## Be2ZnS3 (Cmc2_1)
r²SCAN+rVV10 results
shear elastic modulus: 55 GPa
Young modulus: 138 GPa

## KGe3Si2 (C2/m)
r2SCAN meta-GGA results
shear elastic modulus: 41 GPa
Young modulus: 100 GPa

## VLi3S4 (I-42m)
r2SCAN meta-GGA results
shear elastic modulus: 12 GPa
Young modulus: 32 GPa

## Mn2Co3IrSi2 (P-4m2)
r2SCAN meta-GGA results
shear elastic modulus: 110 GPa
Young modulus: 285 GPa

## ordered Mg0.25Hg0.25Zn0.5Se (I-42m)
r²SCAN+rVV10 results
shear elastic modulus: 21 GPa
Young modulus: 55 GPa

## Nb6Sr3Cl2F18 (P-3m1)
r2SCAN meta-GGA results
shear elastic modulus: 15 GPa
Young modulus: 39 GPa

## Y2AlGe (P21/m)
r2SCAN meta-GGA results
shear elastic modulus: 54 GPa
Young modulus: 132 GPa

## ordered Hg0.25Zn0.75S (Pmn2_1)
r2SCAN meta-GGA results
shear elastic modulus: 29 GPa
Young modulus: 76 GPa

## Al4Si33C36 (P3m1)
r2SCAN meta-GGA results
shear elastic modulus: 187 GPa
Young modulus: 437 GPa

## barium hydride iodide (P4/nmm)
r²SCAN+rVV10 results
shear elastic modulus: 18 GPa
Young modulus: 44 GPa

## Ga5O7(OH) (P63mc)
r2SCAN meta-GGA results
shear elastic modulus: 82 GPa
Young modulus: 215 GPa

## Al2GaCoO6 (Pc)
r2SCAN meta-GGA results
shear elastic modulus: 148 GPa
Young modulus: 372 GPa

## InScTeO6 (P321)
r2SCAN meta-GGA results
shear elastic modulus: 70 GPa
Young modulus: 183 GPa

## Ru3Pt2ZnO12 (Cmm2)
r2SCAN meta-GGA results
shear elastic modulus: 87 GPa
Young modulus: 232 GPa

## PaCr4C4 (I4/m)
r2SCAN meta-GGA results
shear elastic modulus: 123 GPa
Young modulus: 305 GPa

## ScYS3 (Pnma)
r2SCAN meta-GGA results
shear elastic modulus: 39 GPa
Young modulus: 100 GPa